DFT results

According to r2SCAN, against HSE06's band edges, the point defect $\mathrm{P_{S}}$ in RbAcS$_{2}$ (R$\bar{3}$m) has a position of the defect's donor level below E$_{CBM}$ of 2.72 eV.

At the hybrid DFT (HSE06) level, Ra$_{2}$TeF$_{2}$ (I4/mmm) shows a calculated E$_{g}$ of 3.39 eV.

According to DFT-PBE, BaLa4Y5 (P63/mmc) (no spin) has a crystallographic density D$_{x}$ of 5.24 g/cc, a cohesion energy of 3.94 eV atom⁻¹ and a density of states at the Fermi energy of 1.45 per eV per atom.

At the DFT (r2SCAN) level, Hf5Sn3H8 (P4/mmm) shows a ΔH$_{f}$ of -0.41 eV atom⁻¹.

According to DFT-PBE, Ca5Au4 (P21/c) has a crystallographic density D$_{x}$ of 6.80 g/cc, a signed distance to the hull of all other phases (positive above) of -5 meV/atom, a cohesion energy of 3.18 eV atom⁻¹ and a density of states at the Fermi energy of 0.53 per eV per atom.

According to DFT (r2SCAN), Ag$_{3}$PSe$_{4}$ (Pmn2$_{1}$) has a crystallographic density D$_{x}$ of 5.71 g/cc, a signed distance to the hull of all other phases (positive above) of 2 meV/atom and a cohesion energy of 2.92 eV atom⁻¹.

At the RPBE level, a (20$\bar{1}$) slab of Tm$_{3}$Cu$_{4}$Sn$_{4}$ (C2/m) shows a DFT-RPBE adsorption energy E$_{ads}$ of N of -0.08 eV.

At the DFT (r2SCAN) level, Zr$_{2}$Ru$_{3}$Sb$_{2}$ (R3m) shows a crystallographic density D$_{x}$ of 9.42 g/cc and a cohesion energy of 5.75 eV atom⁻¹.